Computed values

When the second transition state of Al-N bond breaking during aqueous etching of AlN with HBr (modeled by the Al(OH)<sub>2</sub>(H<sub>2</sub>O)-NHAl(OH)<sub>2</sub>(H<sub>2</sub>O) cluster) (3 further explicit waters, etchant at 1 mol/L, its parts already together, a path on which the metal first binds the new group; at this point: Al-N breaks) is calculated with ωB97M-V/SMD//B3LYP-D4, the Wiberg bond index (WBI) for the Al-N bond to the departing group is 0.07, the IAO-derived charge of the aluminum center is 1.34 e and the q<sub>IAO</sub>(leaving N) is -1.08 e.